r2SCAN+rVV10 predicts that t-phase HfO2 (space group P42/nmc) with 6.25 cation% Si (εxx = εyy = -3% referred to the polar phase's (111) plane, this phase's own lowest-energy orientation, one SQS realization, Hf30Si2O64) (remark: the tetragonal cell is distorted, and is tetragonal only on average) has a cell volume normalised by the number of cation sites of 33.02 Å^3 and an in-plane film stress, averaged over the two in-plane directions (tensile > 0) of -2.0 GPa.

r2SCAN+rVV10 gives wurtzite-structure GaN containing 25 at.% strontium and 25 at.% zirconium relative to total cations (cell and ions relaxed to zero stress, single Ga24Sr12Zr12N48 SQS cell) a cell volume normalised by the number of cation sites of 28.54 Å^3, a c/a ratio of 1.532 and a mean wurtzite u value of 0.3946.

r2SCAN+rVV10 gives wurtzite ZnO with Li on 8.33% of the cation sites and Sc on 8.33% of the cation sites (stress-free, one quasi-random Zn40Li4Sc4O48 cell) a cell volume normalised by the number of cation sites of 23.53 Å^3, a c/a ratio of 1.576 and a mean wurtzite u value of 0.3896.

r2SCAN+rVV10 gives Pca2_1 Hf0.5Zr0.5O2:(La,Ga) with 3.12% La and 3.12% Ga on the cation sublattice and 1.56% charge-compensating V_O on the O sublattice (fully relaxed, one Hf15Zr15LaGaO63 SQS, uniform shift-across (SA) switching path through Pbcm, O passing through the cation planes) a V‡ per cation site of 32.91 Å^3 and a calculated band gap (at the transition state) of 4.08 eV.

r2SCAN+rVV10 gives wurtzite AlN with Ca on 8.33% of the cation sites and Hf on 8.33% of the cation sites ((0001) film at +3% biaxial strain, one quasi-random Al40Ca4Hf4N48 cell) a cell volume normalised by the number of cation sites of 23.14 Å^3, a c/a ratio of 1.488, a mean wurtzite u value of 0.3984 and an in-plane film stress, averaged over the two in-plane directions (tensile > 0) of 9.9 GPa.

r2SCAN+rVV10 gives polar orthorhombic (Pca21) Hf0.5Zr0.5O2 with Ba on 3.12% of the cation sites and compensating vacancies on 1.56% of the O sites ((001) film, -2% epitaxial strain, one Zr16Hf15BaO63 SQS supercell) a cell volume normalised by the number of cation sites of 32.93 Å^3, an average polar anion displacement relative to the fluorite structure of 0.307 Å and an in-plane film stress, averaged over the two in-plane directions (tensile > 0) of -9.3 GPa.

r2SCAN+rVV10 predicts that charge-compensated Co-doped tetragonal Hf0.5Zr0.5O2 (P42/nmc) with Co on 9.38% of cation sites and vacancies on 4.69% of O sites (cell and ions relaxed to zero stress, single Zr15Hf14Co3O61 SQS cell) has a cell volume normalised by the number of cation sites of 32.99 Å^3 and a net spin magnetic moment of the simulation cell, parallel initial spins of 9 μB.

r2SCAN+rVV10 gives wz-AlN with a cation-site Gd concentration of 16.7% ((0001) film, -1% epitaxial strain, one Al40Gd8N48 SQS supercell) a cell volume normalised by the number of cation sites of 22.74 Å^3, a c/a ratio of 1.610, a mean wurtzite u value of 0.3818 and an in-plane film stress, averaged over the two in-plane directions (tensile > 0) of -3.7 GPa.

r2SCAN+rVV10 predicts that tetragonal (P42/nmc) Hf0.5Zr0.5O2 with Ga on 12.5% of the cation sites and compensating vacancies on 3.12% of the O sites (clamped to the polar phase's (001) plane at +2% biaxial strain, in its own lowest orientation, one quasi-random Hf14Zr14Ga4O62 cell) (remark: the tetragonal cell is distorted, and is tetragonal only on average) has a cell volume normalised by the number of cation sites of 34.31 Å^3 and an in-plane film stress, averaged over the two in-plane directions (tensile > 0) of 6.3 GPa.

r2SCAN+rVV10 predicts that polar orthorhombic (Pca21) ZrO2 with Ti on 6.25% of the cation sites ((111) film at +3% biaxial strain, one quasi-random Zr30Ti2O64 cell, uniform polarization reversal with oxygen crossing the cation planes, through Pbcm) (remark: the polar phase is strongly distorted) has a V‡ per cation site of 34.23 Å^3 and a calculated band gap (at the transition state) of 3.39 eV.

r2SCAN+rVV10 predicts that wz-GaN with a cation-site La concentration of 8.33% (uniform switching path through layered-hexagonal, (0001) film, ε_biax = -3%, one quasirandom Ga44La4N48 cell) has a V‡ per cation site of 25.80 Å^3, an axial ratio c/a at the transition state of 1.905 and a calculated band gap (at the transition state) of 1.41 eV.

r2SCAN+rVV10 predicts that polar orthorhombic (Pca21) ZrO2 with Al on 6.25% of the cation sites and compensating vacancies on 1.56% of the O sites (εxx = εyy = 0% referred to the polar phase's (001) plane, this phase's own lowest-energy orientation, one SQS realization, Zr30Al2O63) has a cell volume normalised by the number of cation sites of 33.60 Å^3 and an in-plane film stress, averaged over the two in-plane directions (tensile > 0) of 0.0 GPa.